Computed values

TASK gives nitrogen substituting for oxygen near the interface of amorphous HfO2 on amorphous InGaZn4O7 (at a depth of 0.5 Å in amorphous InGaZn4O7 from interface 1) (remark: one site in one model; the glass itself may hold the carrier; the same calculation in HSE06 missed its lab check) a (+1/-1) charge transition level above the VBM of amorphous InGaZn4O7 of 0.73 eV.

HSE06 predicts that oxygen interstitial near the heterointerface of an amorphous Al2O3 film on amorphous InGaZn4O7 (interface 2, 1.4 Å inside the a-Al2O3, the +1 charge state binding to 2 Al and 1 In, the -2 state to 2 Al and 1 In) (remark: one site in one model; the glass itself may hold the carrier; the defect moves or rebonds away from this site; this method missed its lab check) has a (+1/0) charge transition level above the VBM of amorphous InGaZn4O7 of 0.85 eV, an E_CBM(a-InGaZn4O7) − ε(+1/0) of 1.62 eV, a (+1/0) charge transition level above the VBM of amorphous Al2O3 of 0.87 eV and an E_CBM(a-Al2O3) − ε(+1/0) of 4.57 eV.